hydroxylated α-cristobalite SiO<sub>2</sub>(101) (4.9 OH/nm², single silanols), etch step (*O)3SiF + HF(g) + MeOH(g) → (*O)2SiF2 + *OH + CH3OH(g) (HF breaking the Si-O back bond, with MeOH as the proton's relay), 1.63 nm² cell by rev-vdW-DF2//r2SCAN+rVV10 (remark: r2SCAN+rVV10 missed its lab check on barriers; a better way to the gas may need less) → overall energy barrier (largest increase from any state to a subsequent one, including desorption) 1.66 eV
outward diffusive transport of O at the mixed Ni–Si termination of NiSi(111), axes b < a < c, the most weakly bound atom of an adsorbed layer of 5.2 O atoms/nm² (4 per cell), with the others left on the surface, from its most stable site up to 2.15 Å deep to that on the surface by r2SCAN+rVV10 on rescaled rev-vdW-DF2 geometries (remark: not checked against measurements; the layer reconstructs the surface, and other reconstructions may be lower; the saddle leads to a state with a displaced host atom) → overall activation barrier E<sub>a</sub> (not ZPE-corrected) 0.85 eV
hydroxylated HfO<sub>2</sub>(-111) in the monoclinic phase, with terminal OH at 2.3 per nm², bridging OH at 2.3 per nm² and H<sub>2</sub>O at 2.3 per nm², etch step *Hf + *OH + HF(g) + HF(g) → *Hf-F + HF(g) + H2O(g) (HF turning OH into H2O, with a second HF as the proton's relay), 1.31 nm² cell by ωB97M-V//r2SCAN+rVV10 (remark: not checked against measurements; a barrierless path may exist; a better way to the gas may need less; a higher saddle may lie on the way; a lower path may exist; the saddle covers only a later part of the step) → overall barrier including desorption (largest rise from any state to a later one) 2.05 eV
mixed OH- and H-terminated Si(100)-(2×1), one of each on every dimer, OH all on one side of the dimer row, reaction O-H* + GaMe3 → O-GaMe2* + CH4 (first ligand exchange), 1.18 nm² cell by ωB97M-V//r2SCAN+rVV10 (remark: r2SCAN+rVV10 missed its lab check on barriers; includes a rearrangement after desorption) → overall energy barrier including desorption (largest rise from any state to a later one) 1.09 eV